{"formula": "Ru4Cu3Al3", "sg": "Cm, #8", "case": "under biaxial strain of +0.8% in the (001) plane", "xc": "DFT (PBEsol)", "computed Eg [eV]": 0.00}
{"formula": "CuHgTlTe3", "sg": "Cm", "case": "on the lattice of CuHgInTe3", "xc": "r2SCAN meta-GGA", "computed Eg [eV]": 0.00}